Calculated properties

## Cu7Pd2Te12 [P-31m]
r2SCAN+rVV10 results
shear modulus G: 23 GPa
E-modulus: 63 GPa

## CuPt2O4 [I4_1/a]
r2SCAN+U results
shear modulus G: 72 GPa
E-modulus: 178 GPa

## Tm3O4F [C2/m]
r²SCAN results
shear modulus G: 33 GPa
E-modulus: 87 GPa

## WO3 [P63]
r²SCAN results
shear modulus G: 49 GPa
E-modulus: 111 GPa

## beta-MnNi
r²SCAN results
shear modulus G: 70 GPa
E-modulus: 183 GPa

## ZnBeS2 [R3m]
r²SCAN results
shear modulus G: 47 GPa
E-modulus: 119 GPa

## Na3Co4As4 [I-43m]
r²SCAN results
shear modulus G: 48 GPa
E-modulus: 120 GPa

## Heusler AgAuZn2
r²SCAN results
shear modulus G: 27 GPa
E-modulus: 75 GPa

## Li3Ti4O8 [Cm]
r²SCAN results
shear modulus G: 111 GPa
E-modulus: 267 GPa

## CdTe3 [Im-3m]
r²SCAN results
shear modulus G: 21 GPa
E-modulus: 56 GPa

## YRu2Ge2 [I4/mmm]
r²SCAN results
shear modulus G: 67 GPa
E-modulus: 175 GPa

## PbSb2O6-type CaSb2O6 [P-31m]
r²SCAN results
shear modulus G: 57 GPa
E-modulus: 147 GPa

## Te7S2 [C2]
r2SCAN+rVV10 results
shear modulus G: 13 GPa
E-modulus: 34 GPa

## V3W [Pm-3n]
r²SCAN results
shear modulus G: 13 GPa
E-modulus: 38 GPa

## NaLi3Cu2Sn2 [P-4m2]
r²SCAN results
shear modulus G: 35 GPa
E-modulus: 85 GPa

## alpha-As2Te3 [C2/m]
r2SCAN+rVV10 results
shear modulus G: 18 GPa
E-modulus: 45 GPa